Task: estimate the r²SCAN result for dithallium telluride (Tl$_2$Te) (P-3m1).
Answer: C$_{33}$ 16.01 GPa, C$_{44}$ 16.03 GPa, VRH Poisson's ratio 0.266, polycrystalline longitudinal sound velocity 1.909 km/s, aggregate shear-wave velocity V$_S$ 1.078 km/s and θ$_D$^el 107.7 K

Q: What does GGA-PBEsol give for Y2Mn3NiSi4 (P-4m2)?
A: The C$_{33}$ is 215.8 GPa, the C$_{44}$ is 102.2 GPa, the maximum spin magnetic moment on a single atom is 2.018 μ_B, the VRH Poisson's ratio is 0.266, the polycrystalline longitudinal sound velocity is 6.690 km/s and the aggregate shear-wave velocity V$_S$ is 3.780 km/s.

Task: estimate the r²SCAN result for Sr4RhAg3 (R-3m) (on the lattice of Ca4RhAg3).
Answer: C$_{33}$ 116.3 GPa, C$_{44}$ 21.41 GPa, VRH Poisson's ratio 0.350, polycrystalline longitudinal sound velocity 3.901 km/s, aggregate shear-wave velocity V$_S$ 1.873 km/s and θ$_D$^el 218.7 K

Task: estimate the HSE result for Sc$_4$InC$_2$Pb (P-6m2).
Answer: C$_{33}$ 203.2 GPa, C$_{44}$ 55.85 GPa, VRH Poisson's ratio 0.217, polycrystalline longitudinal sound velocity 5.585 km/s, aggregate shear-wave velocity V$_S$ 3.356 km/s and θ$_D$^el 417.1 K